Simulation summary

crystal; space group; method; polycrystalline longitudinal elastic wave velocity vl [km/s]; S-wave velocity of the polycrystalline material [km/s]; Debye temperature (elastic) [K]
Fr2TlGaCl6; Fm-3m; PET-MAD-S 1.6+D3(BJ) (machine-learned potential); 2.821; 1.501; 159.0
Cd₂GeSiAs₂P₂; C2; GGA-PBEsol; 4.872; 2.646; 309.8
ordered PtSi₀.₅Ge₀.₅; Pmc2₁; HSE; 4.482; 2.223; 297.2
Cu₃PS₄; P4̄3m; PET-OMAD-S (machine-learned potential); 5.657; 2.781; 363.4
TiCuZnAl; F4̄3m; SevenNet-l3i5 (machine-learned potential); 5.036; 1.995; 276.9
Zn₄SnGe₃N₈; P1; GGA-PBEsol; 6.789; 3.757; 547.2
ordered BeSe₀.₅S₀.₅; Cmmm; WC; 6.361; 3.470; 454.4
TlInCd₂F₄Cl₂; I4mm; DFT-LDA; 3.404; 1.291; 162.1